First-principles data

PH3 on the pristine bixbyite Y2O3 (111) surface, coverage 0.52 per nm², intact by r2SCAN+rVV10 → surface deformation energy 0.03 eV, adsorbate strain energy (distortion/interaction analysis) 0.03 eV, adsorbate-surface interaction energy E_int at the adsorbed geometry -0.71 eV, non-local van der Waals contribution to the adsorption energy -0.15 eV, ΔZPE_ads 0.06 eV, largest harmonic wavenumber of the adsorbed species 2469 cm⁻¹
W(CO)6 adsorbed on Si(100)-(2×1), with one NH2 and one H on each dimer, and every NH2 on the same side of the row, coverage 0.85 per nm², intact by r2SCAN+rVV10 → surface deformation energy 0.08 eV, adsorbate strain energy (distortion/interaction analysis) 0.01 eV, adsorbate-surface interaction energy E_int at the adsorbed geometry -0.53 eV, non-local van der Waals contribution to the adsorption energy -0.42 eV
N2(ads) on a-Al2O3, OH site density 7.2 /nm², coverage 0.90 per nm², intact by r2SCAN+rVV10 (remark: one small patch, and a learned potential made the glass; the surface is metastable, as it has a lower form) → surface deformation energy 0.05 eV, adsorbate strain energy (distortion/interaction analysis) 0.00 eV, adsorbate-surface interaction energy E_int at the adsorbed geometry -0.27 eV, non-local van der Waals contribution to the adsorption energy -0.10 eV, ΔZPE_ads 0.04 eV, largest harmonic wavenumber of the adsorbed species 2435 cm⁻¹
AlMeCl2 adsorbed on bare TiN(100), coverage 0.86 per nm², intact by r2SCAN+rVV10 → surface deformation energy 0.41 eV, adsorbate strain energy (distortion/interaction analysis) 0.88 eV, adsorbate-surface interaction energy E_int at the adsorbed geometry -4.00 eV, non-local van der Waals contribution to the adsorption energy -0.47 eV
SiH4 on the fluorinated (001) surface of monoclinic HfO2 carrying 7.6 bridging F atoms per nm², coverage 0.95 per nm², intact by r2SCAN+rVV10 (remark: one of several forms of this termination; the surface is metastable, as it has a lower form) → surface deformation energy 0.05 eV, adsorbate strain energy (distortion/interaction analysis) 0.02 eV, adsorbate-surface interaction energy E_int at the adsorbed geometry -0.52 eV, non-local van der Waals contribution to the adsorption energy -0.19 eV, ΔZPE_ads 0.06 eV, largest harmonic wavenumber of the adsorbed species 2286 cm⁻¹
InMe3 adsorbed on bare GaN(10-10), coverage 1.01 per nm², intact by r2SCAN+rVV10 (remark: at best metastable, as a reacted form is lower in r2SCAN+rVV10) → surface deformation energy 0.20 eV, adsorbate strain energy (distortion/interaction analysis) 0.40 eV, adsorbate-surface interaction energy E_int at the adsorbed geometry -2.42 eV, non-local van der Waals contribution to the adsorption energy -0.50 eV
HCOOH/β-Si3N4(0001) with 6.0 F nm⁻² and 6.0 NH nm⁻², coverage 0.67 per nm², intact by r2SCAN+rVV10 → surface deformation energy 0.06 eV, adsorbate strain energy (distortion/interaction analysis) 0.02 eV, adsorbate-surface interaction energy E_int at the adsorbed geometry -0.65 eV, non-local van der Waals contribution to the adsorption energy -0.17 eV, ΔZPE_ads 0.04 eV, largest harmonic wavenumber of the adsorbed species 3585 cm⁻¹
benzaldehyde adsorbed on amorphous SiO2 with 4.1 F per nm², coverage 0.69 per nm², intact by r2SCAN+rVV10 (remark: one small patch, and a learned potential made the glass; the surface is metastable, as it has a lower form) → surface deformation energy 0.10 eV, adsorbate strain energy (distortion/interaction analysis) 0.02 eV, adsorbate-surface interaction energy E_int at the adsorbed geometry -0.94 eV, non-local van der Waals contribution to the adsorption energy -0.54 eV